First-principles data

GGA-PBE gives ordered Hf0.5Zr1.5Cu (space group P2/m) (+3% shear strain between [001] and [010]) a density of states within about 0.4 eV of the Fermi level of 0.691 states/eV per atom, an energy relative to the unstrained cell of 3.283 meV/atom and a shear stress of 1.849 GPa.
LDA predicts that GeBiSbTe4 (space group C2/m) (+1% biaxial strain in the (010) plane, other dimensions held) (remark: doubtful: the average over energy may be far from the value at the Fermi level itself, and can even change the other way) has a density of states within about 0.4 eV of the Fermi level of 0.440 states/eV per atom.